Q: What does SevenNet-l3i5 (machine-learned potential) give for WNi3 (Pm-3n)?
A: The structural energy difference relative to the I4/mmm form is 111.3 meV/atom.